bare Cu(111) versus amorphous SiO2 with 4.1 OH per nm², initial uptake of Hf(NO3)4 after the inhibitor acetylacetone (enol) (100 Pa; a layer with a one-molecule gap in each cell wherever it stays), precursor at 10 Pa / transition-state theory on r2SCAN+rVV10 (no better than guessing on published processes) (remark: this method missed its lab check on sticking probabilities; first steps on ideal surfaces, not a film's selectivity; one patch of a glass that a learned potential made; the limits are for a further step that takes 1 s or no time; the slab has a lower form; this approach missed its lab check on selectivity; uptake on Cu(111) may be too high) / lower limit of log10 of the uptake rate on Cu(111) over that on SiO2 (150 °C) 0.0 / upper limit of log10 of the uptake rate on Cu(111) over that on SiO2 (150 °C) 1.8